Ru(0001) slab with an ordered (2×2) overlayer of O adatoms in threefold hcp positions (¼ monolayer), C atom (bonded to 2 H, N and C; C-N 1.46 Å, C-C 1.51 Å; one of 2 alike) of intact adsorbed NEt3, surface coverage 0.99 nm⁻² | PBEsol ΔSCF on r2SCAN+rVV10 geometries (remark: not checked against measurements) | core-level C 1s binding-energy shift (relative to C bonded to 2 H, N and C in gaseous NEt3, after adding the adsorbate-free surface's work function): -0.43 eV
dried amorphous SiO2, with strained, exposed Si and 1.4 free OH per nm², C atom (bonded to H and 2 N; C-N 1.31 to 1.37 Å) of intact adsorbed 1,2,4-triazole, coverage 0.69 per nm² | PBEsol ΔSCF on r2SCAN+rVV10 geometries (remark: not checked against measurements; one small patch, and a learned potential made the glass; the surface is metastable, as it has a lower form) | core-level C 1s binding-energy shift (relative to C bonded to H and 2 N in gaseous triazole, 1.32 and 1.36 Å from its heavy neighbours): 1.54 eV
diamond cubic Si (space group Fd-3m), C on Si's site next to interstitial H, charge -1, atom: C with 1 H at 1.14 Å and 3 Si at 1.95 to 1.96 Å, part of the defect | HSE06 ΔSCF on r2SCAN geometries (remark: such values missed their lab check; one k-point can split like atoms by about 0.3 eV) | C 1s binding energy minus that of carbon substituting for silicon in charge state 0: -1.20 eV
monoclinic HfO<sub>2</sub>(-111) hydroxylated to 2.3 bridged and 2.3 terminal OH groups/nm², C atom (bonded to O and Ru; one of 3 alike) of intact adsorbed tricarbonyl(1,3-cyclohexadiene)ruthenium, surface coverage 0.76 nm⁻² | PBEsol ΔSCF on r2SCAN+rVV10 geometries (remark: not checked against measurements; less sure, as electrons probably drifted into a level that the hole pulls down) | core-level C 1s binding-energy shift (relative to C bonded to O and Ru in gaseous Ru(chd)(CO)3): -0.29 eV
Mo(110), with half a layer of O in threefold hollows (2×1), C atom (bonded to 3 H and In; C-In 2.22 Å) of intact adsorbed InMe3, coverage 0.89 per nm² | RPBE ΔSCF on r2SCAN+rVV10 geometries (remark: not checked against measurements; at best metastable, as a reacted form is lower) | ΔBE(C 1s) vs. C bonded to 3 H and In in InMe3(g) (adsorbate-free surface work function added): -1.69 eV
am-Al<sub>2</sub>O<sub>3</sub> with a surface F concentration of 7.2 at./nm², C atom (in C2H6Ga; bonded to 3 H and Ga; one of 2 alike) of reacted GaMe3 (split into C2H6Ga (on F) and CH3 (on Al)), surface coverage 0.90 nm⁻² | r2SCAN ΔSCF on r2SCAN+rVV10 geometries (remark: not checked against measurements; one small patch, and a learned potential made the glass; the surface is metastable, as it has a lower form; other products may be lower) | C 1s core-electron binding energy shift (ΔCEBE) from C attached to 3 H and one Ga in gaseous Me3Ga: 1.33 eV | initial-state part of the C 1s shift (relative to C bonded to 3 H and Ga in gaseous GaMe3): 2.15 eV | final-state (screening) part of the C 1s shift (relative to C bonded to 3 H and Ga in gaseous GaMe3): -0.82 eV
clean C54-TiSi<sub>2</sub>(001), C atom (bonded to H and 2 C, and to Ti of the surface; one of 4 alike) of intact adsorbed CoCp2, surface coverage 0.64 nm⁻² | RPBE ΔSCF on r2SCAN+rVV10 geometries (remark: not checked against measurements; the thin slab distorts; the surface is metastable, as it has a lower form; partly dissociated, with a bond stretched by over 18%) | ΔBE(C 1s) vs. C bonded to 4 H in gas-phase CH<sub>4</sub>, after adding the work function Φ of the adsorbate-free surface: -2.84 eV
amorphous Si<sub>3</sub>N<sub>4</sub> surface with 4.3 NH<sub>2</sub> and 4.3 NH groups per nm², C atom (in CO2; bonded to 2 O, and to N of the surface) of reacted CO2 (turned into CH2NO2 (with NH2 from the slab, on Si)), surface coverage 0.86 nm⁻² | PBEsol ΔSCF on r2SCAN+rVV10 geometries (remark: not checked against measurements; one small patch, and a learned potential made the glass; the surface is metastable, as it has a lower form; other products may be lower; less sure, as electrons probably drifted into a level that the hole pulls down) | carbon 1s core-electron binding energy shift (ΔCEBE) from C bonded to 2 O in gaseous CO<sub>2</sub>: -3.45 eV
pristine RuAl(110), C atom (bonded to H, 2 C and Co; one of 6 alike) of intact adsorbed CoCp2, surface coverage 1.00 nm⁻² | RPBE ΔSCF on r2SCAN+rVV10 geometries (remark: not checked against measurements; partly dissociated, with a bond stretched by over 18%; at best metastable, as a reacted form is lower) | ΔBE(C 1s) vs. C bonded to 4 H in gas-phase CH<sub>4</sub>, after adding the work function Φ of the adsorbate-free surface: -1.87 eV
bare (111)-oriented rhodium surface, C atom (in CO; bonded to O, and to 3 Rh of the surface; one of 2 alike) of reacted Mo(CO)6 (split into C4MoO4 (on Rh) and 2 × CO (on Rh)), surface coverage 1.01 nm⁻² | r2SCAN ΔSCF on r2SCAN+rVV10 geometries (remark: not checked against measurements; other products may be lower) | chemical shift ΔE<sub>b</sub> of the C 1s photoelectron line after adding the work function of the surface without adsorbates, taking C attached to O and Mo in gas-phase Mo hexacarbonyl as zero: -3.04 eV | initial-state part of the C 1s shift (relative to C bonded to O and Mo in gaseous hexacarbonylmolybdenum, after adding the adsorbate-free surface's work function): -0.25 eV | final-state (screening) part of the C 1s shift (relative to C bonded to O and Mo in gaseous hexacarbonylmolybdenum, after adding the adsorbate-free surface's work function): -2.79 eV
nitrided 4H-SiC(11-20)/SiO<sub>2</sub> stack, C atom (bonded to 3 Si at 1.78 to 1.79 Å; 0.0 Å from the defect's centre; 0.7 Å into the 4H-SiC from the interface) at a C dangling bond (backed by three Si) (charge -1; 0.7 Å into the 4H-SiC from the interface) in a stack | HSE06 ΔSCF (remark: atoms' shifts narrowly missed their lab check; one small model of the interface) | ΔE<sub>B</sub>(C 1s) relative to the mean E<sub>B</sub> inside the 4H-SiC without the defect: -2.07 eV
bare (111)-oriented iridium surface, C atom (bonded to 2 H, C and Al, and to Ir of the surface) of intact adsorbed AlEt3, surface coverage 0.98 nm⁻² | PBEsol ΔSCF on r2SCAN+rVV10 geometries (remark: not checked against measurements; partly dissociated, with a bond stretched by over 18%) | core-level C 1s binding-energy shift (relative to C bonded to 2 H, C and Al in gaseous AlEt3, after adding the adsorbate-free surface's work function): 0.26 eV
pristine (010) facet of Pnma NiSi (smallest lattice constant b), C atom (in C3NiO3; bonded to O and Ni, and to Ni of the surface) of reacted Ni(CO)4 (split into C3NiO3 (on Ni and Si) and CO (on Ni)), surface coverage 0.89 nm⁻² | r2SCAN ΔSCF on r2SCAN+rVV10 geometries (remark: not checked against measurements; the thin slab distorts; the surface is metastable, as it has a lower form; other products may be lower) | ΔBE(C 1s) vs. C bonded to O and Ni in Ni(CO)<sub>4</sub>(g), bare-surface work function added: -3.22 eV | initial-state part of the C 1s shift (relative to C bonded to O and Ni in gaseous Ni(CO)4, after adding the adsorbate-free surface's work function): 0.02 eV | final-state (screening) part of the C 1s shift (relative to C bonded to O and Ni in gaseous Ni(CO)4, after adding the adsorbate-free surface's work function): -3.24 eV